Simulation summary

crystal; symmetry; case; theory; result
TaNbBi2; No. 25; -; r2SCAN meta-GGA; longest distance from Nb to its first shell of neighbours 2.881 Å
Ta2Nb7; C2/m; -1% biaxial strain in the (100) plane; r2SCAN meta-GGA; "longest distance from Nb to its first shell of neighbours 3.343 Å; strain normal to the (100) plane 1.432 %"
CuNbO3; No. 12; under biaxial strain of +1% in the (001) plane; HSE06 hybrid DFT; "longest distance from Nb to its first shell of neighbours 2.200 Å; strain normal to the (001) plane -0.407 %"
Nb2Pd; No. 69; -; r2SCAN meta-GGA; longest distance from Nb to its first shell of neighbours 3.130 Å
Mg3Nb2O8; C2/m; -3% uniaxial strain along [001]; HSE06 hybrid DFT; "longest distance from Nb to its first shell of neighbours 1.909 Å; mean transverse strain 0.746 %"
NbPt2; Immm; -; r2SCAN meta-GGA; longest distance from Nb to its first shell of neighbours 2.859 Å
NbNi3; Pmmn; -; r2SCAN meta-GGA; longest distance from Nb to its first shell of neighbours 2.615 Å